First-principles data

Crystal & Symmetry & Case & Theory & Remark & Result \\
\hline
amorphous InGaZnO₄ with a surface OH density of 6.9 nm⁻² & - & O atom (in HMgO; bonded to H and Mg, and to Zn of the surface) of the adsorbed product of the step O-Mg(C5H5)* + H2O → O-Mg(OH)* + CpH (earlier: MgCp2 binds at O-H and loses Cp as CpH), at a coverage of 0.86/nm² & r2SCAN ΔSCF on r2SCAN+rVV10 geometries & not checked against measurements; one small patch, and a learned potential made the glass; the surface is metastable, as it has a lower form; the product may have lower forms & core-level O 1s binding-energy shift (relative to O bonded to 2 H in gaseous H2O) -3.79 eV; initial-state part of the O 1s shift (relative to O bonded to 2 H in gaseous H2O) -0.91 eV; final-state (screening) part of the O 1s shift (relative to O bonded to 2 H in gaseous H2O) -2.88 eV \\
SiO2 on 4H-SiC(11-20) & - & O atom (bonded to 2 Si at 1.61 Å with an angle of 144°; 4.6 Å from the defect's centre; 4.7 Å into the amorphous SiO2 from the interface) at an O vacancy (charge 0; 4.0 Å into the amorphous SiO2 from the interface) in a stack & PBEsol ΔSCF on HSE06 geometries & atoms' shifts narrowly missed their lab check; one small model of the interface & core-level O 1s binding-energy shift (relative to the mean line inside the amorphous SiO2 without the defect) -0.11 eV; initial-state part of the O 1s shift (relative to the mean line inside the amorphous SiO2 without the defect) -0.05 eV; final-state (screening) part of the O 1s shift (relative to the mean line inside the amorphous SiO2 without the defect) -0.06 eV \\
α-quartz SiO₂ & - & vanadium dopant on a silicon site, charge +1, atom: O with 1 Si at 1.68 Å and 1 V at 1.70 Å, 1.7 Å from the defect & HSE06 ΔSCF on r2SCAN geometries & such values missed their lab check & core-level O 1s binding-energy shift (relative to the perfect crystal) 1.10 eV \\
amorphous In-Ga-Zn oxide (In:Ga:Zn = 3:1:2) & - & O atom (neighbours Zn at 1.84 Å (which has 4 O), In at 2.10 Å (5 O), In at 2.13 Å (5 O); 3.04 Å from the defect) at an O vacancy holding one H (charge +1; as H on metal; the missing O was bonded to 2 In and 2 Zn; nearest metals Zn at 1.9 Å, In at 2.1 Å, In at 2.9 Å, Zn at 3.1 Å and Ga at 3.1 Å) & LAK ΔSCF on r2SCAN geometries & not checked against measurements; a learned potential made the glass; without the cell's charged background, about 0.2 eV higher per unit of positive charge & core-level O 1s binding-energy shift (relative to its element's mean in the defect-free film) -0.60 eV \\
monoclinic HfO₂(001) slab supported on non-crystalline SiO₂ & - & O atom (bonded to 1 Si at 1.61 Å and 2 Hf at 2.25 to 2.31 Å; 4.6 Å from the defect's centre; 0.2 Å into the monoclinic HfO2 from the interface) at an O vacancy with 2 La in place of 2 Hf beside it (charge -1; spin moment 1 μB; 0.9 Å into the monoclinic HfO2 from the interface) in a stack & r2SCAN ΔSCF on HSE06 geometries & atoms' shifts narrowly missed their lab check; one small model of the interface; the mean of any spin-split line; includes a wider rearrangement of the stack & core-level O 1s binding-energy shift (relative to the mean line inside the monoclinic HfO2 without the defect) 0.34 eV \\
SiO₂ on (001) silicon (model 3) & - & O atom (bonded to 2 Si at 1.60 Å with an angle of 163°; 5.5 Å from the defect's centre; 3.6 Å into the amorphous SiO2 from the interface) at interstitial H (charge +1; 4.8 Å into the amorphous SiO2 from the interface) in a stack & HSE06 ΔSCF & atoms' shifts narrowly missed their lab check; one small model of the interface & core-level O 1s binding-energy shift (relative to the same atom without the defect) 0.55 eV \\
zinc blende GaAs & F4̄3m & Vac_Ga-O_As complex, charge -2, atom: O with 3 Ga at 2.00 Å, part of the defect & HSE06 ΔSCF on r2SCAN geometries & such values missed their lab check; one k-point can split like atoms by about 0.3 eV & core-level O 1s binding-energy shift (relative to O on As's site at charge +1) -0.64 eV \\
monoclinic ZrO2 & P21/c & interstitial H next to interstitial O, charge -1, atom: O with 3 Zr at 2.09 to 2.14 Å and 3 O at 2.32 to 2.63 Å, 2.3 Å from the defect & r2SCAN ΔSCF & such values missed their lab check & core-level O 1s binding-energy shift (relative to the same site in the perfect crystal) -0.66 eV; core-level O 1s binding-energy shift (relative to the mean over O's sites in the perfect crystal) -0.89 eV; initial-state part of the O 1s shift (relative to the same site in the perfect crystal) -0.57 eV; final-state (screening) part of the O 1s shift (relative to the same site in the perfect crystal) -0.09 eV \\